{"compound": "Nb₄B₂SnSe", "space_group": "P6̄m2", "method": "DFT (r2SCAN)", "calculated band gap [eV]": 0.00}
{"compound": "Cd3STe2", "space_group": "Imm2", "system": "-3% biaxial strain in the (001) plane", "method": "DFT (LDA)", "mean electron mass [m_e]": 0.06}